DFT results

TiCoGa4Al in P4/mmm
functional: BEEF-vdW
D$_{calc}$: 6.28 g/cm3
N(E$_{F}$): 0.45 per eV per atom

CsRh3O6 in P41
functional: r²SCAN
D$_{calc}$: 5.89 g/cm3
energy relative to the most stable decomposition products: 34 meV per atom
cohesion energy: 4.50 eV/atom
N(E$_{F}$): 0.17 per eV per atom

Ca3SbN in P63/mmc
functional: r²SCAN
D$_{calc}$: 3.64 g/cm3
energy relative to the most stable decomposition products: 21 meV per atom
cohesion energy: 3.99 eV/atom

Sc$_{3}$HfAs$_{4}$ in #221
functional: r²SCAN
D$_{calc}$: 6.31 g/cm3
energy relative to the most stable decomposition products: 7 meV per atom
cohesion energy: 5.24 eV/atom
N(E$_{F}$): 0.22 per eV per atom

AcHf$_{2}$N$_{3}$ in #164
functional: PBEsol
D$_{calc}$: 12.69 g/cm3
energy relative to the most stable decomposition products: 14 meV per atom
N(E$_{F}$): 0.24 per eV per atom

LiTi$_{2}$Ir in #129
functional: PBEsol
D$_{calc}$: 7.56 g/cm3
energy relative to the most stable decomposition products: 193 meV per atom
N(E$_{F}$): 0.75 per eV per atom

FePt$_{3}$Ga$_{4}$ in #146
functional: r²SCAN
D$_{calc}$: 12.99 g/cm3
energy relative to the most stable decomposition products: 98 meV per atom
cohesion energy: 4.63 eV/atom
N(E$_{F}$): 0.30 per eV per atom

Cu$_{3}$Ge$_{2}$Nb$_{2}$O$_{12}$ in #2
functional: r2SCAN+U
D$_{calc}$: 5.22 g/cm3
energy relative to the most stable decomposition products: 53 meV per atom

Bi6NbO8Cl7 in P21/m
functional: r2SCAN+D4
D$_{calc}$: 6.93 g/cm3
energy relative to the most stable decomposition products: 20 meV per atom

V$_{5}$S$_{8}$ in #12
functional: r²SCAN
D$_{calc}$: 3.67 g/cm3
energy relative to the most stable decomposition products: 38 meV per atom
cohesion energy: 4.78 eV/atom
N(E$_{F}$): 0.28 per eV per atom
measured: density = 3.9 g/cm³ (single crystal, F2/m setting, measured density)

CsY$_{4}$SnS$_{4}$ in #166
functional: r²SCAN
D$_{calc}$: 4.71 g/cm3
energy relative to the most stable decomposition products: 59 meV per atom
cohesion energy: 5.12 eV/atom
N(E$_{F}$): 0.47 per eV per atom

LuW15O48 in P1
functional: r2SCAN+U
D$_{calc}$: 6.93 g/cm3
energy relative to the most stable decomposition products: 66 meV per atom
N(E$_{F}$): 0.16 per eV per atom

AuTi$_{3}$Cl$_{5}$ in #8
functional: rev-vdW-DF2
D$_{calc}$: 5.06 g/cm3
energy relative to the most stable decomposition products: 163 meV per atom

La3GeTe2 in I4/mmm
functional: r²SCAN
D$_{calc}$: 6.17 g/cm3
energy relative to the most stable decomposition products: 49 meV per atom
cohesion energy: 4.98 eV/atom
N(E$_{F}$): 0.46 per eV per atom

In$_{6}$IrO$_{12}$ in #148
functional: r2SCAN+rVV10
D$_{calc}$: 7.73 g/cm3
energy relative to the most stable decomposition products: 17 meV per atom
cohesion energy: 4.68 eV/atom

Bi$_{16}$O$_{7}$SF$_{32}$ in #1
functional: r2SCAN+rVV10
D$_{calc}$: 8.62 g/cm3
energy relative to the most stable decomposition products: 25 meV per atom
cohesion energy: 3.99 eV/atom

Y$_{4}$GeS$_{4}$ in #12
functional: r²SCAN
D$_{calc}$: 4.06 g/cm3
energy relative to the most stable decomposition products: 13 meV per atom
cohesion energy: 5.68 eV/atom
N(E$_{F}$): 0.05 per eV per atom

BiGe$_{7}$O$_{15}$F in #1, spin-restricted
functional: HSE06
D$_{calc}$: 3.91 g/cm3

CuHTe in #198
functional: r2SCAN+rVV10
D$_{calc}$: 5.12 g/cm3
energy relative to the most stable decomposition products: 158 meV per atom
cohesion energy: 2.88 eV/atom

RbLaSi2Te2O12 in C2
functional: r2SCAN+rVV10
D$_{calc}$: 4.62 g/cm3
energy relative to the most stable decomposition products: 117 meV per atom
cohesion energy: 5.18 eV/atom

Sc$_{2}$O$_{2}$Te in #11
functional: r²SCAN
D$_{calc}$: 4.85 g/cm3
energy relative to the most stable decomposition products: -9 meV per atom
cohesion energy: 6.26 eV/atom

CuGeO$_{3}$ in #14
functional: r2SCAN+U
D$_{calc}$: 5.98 g/cm3
energy relative to the most stable decomposition products: 61 meV per atom
measured: CuGeO3 (Pmma): density = 5.1 g/cm³ (300 K)

CsTb3Ni8As8 in P4/mmm
functional: r²SCAN
D$_{calc}$: 7.88 g/cm3
energy relative to the most stable decomposition products: 58 meV per atom
N(E$_{F}$): 0.43 per eV per atom

hexagonal PuGa$_{3}$
functional: r²SCAN
D$_{calc}$: 9.65 g/cm3
energy relative to the most stable decomposition products: -11 meV per atom
cohesion energy: 3.41 eV/atom
N(E$_{F}$): 0.67 per eV per atom
measured: density = 9.48 g/cm³ (Ni3Sn type, X-ray)

CsRbHf$_{4}$Zr$_{4}$N$_{10}$ in #10
functional: r²SCAN
D$_{calc}$: 8.69 g/cm3
energy relative to the most stable decomposition products: 30 meV per atom
cohesion energy: 6.55 eV/atom
N(E$_{F}$): 0.16 per eV per atom

AlWO$_{4}$F in #15
functional: r²SCAN
D$_{calc}$: 4.99 g/cm3
energy relative to the most stable decomposition products: 31 meV per atom
cohesion energy: 6.22 eV/atom

Lu$_{2}$Si$_{2}$O$_{7}$ in #96
functional: r²SCAN
D$_{calc}$: 6.70 g/cm3
energy relative to the most stable decomposition products: 9 meV per atom
cohesion energy: 6.92 eV/atom
measured: Lu2Si2O7 (thortveitite type, monoclinic, C2/m): density = 6.23 g/cm³

NaHoP$_{4}$O$_{12}$ in #14
functional: r²SCAN
D$_{calc}$: 3.73 g/cm3
energy relative to the most stable decomposition products: -15 meV per atom

NiSiO3 in P21/c
functional: r²SCAN
D$_{calc}$: 4.37 g/cm3
energy relative to the most stable decomposition products: 18 meV per atom
cohesion energy: 5.83 eV/atom

Cs6PdI4 in R-3c
functional: r2SCAN+rVV10
D$_{calc}$: 4.11 g/cm3
energy relative to the most stable decomposition products: 65 meV per atom
cohesion energy: 2.61 eV/atom

GaAl$_{3}$Te$_{6}$ in #1
functional: r2SCAN+rVV10
D$_{calc}$: 4.79 g/cm3
energy relative to the most stable decomposition products: 7 meV per atom
cohesion energy: 3.41 eV/atom

YAlC in Cmcm
functional: r²SCAN
D$_{calc}$: 3.95 g/cm3
energy relative to the most stable decomposition products: 187 meV per atom
cohesion energy: 5.44 eV/atom
N(E$_{F}$): 0.19 per eV per atom